Ba₂Pd₅As₄ (No. 69) by DFT-r2SCAN => interband ε2 (0.5 eV) 34, interband ε2 (0.75 eV) 29, interband ε2 (1 eV) 31, interband ε2 (1.25 eV) 21, interband ε2 (1.5 eV) 12, interband ε2 (2 eV) 12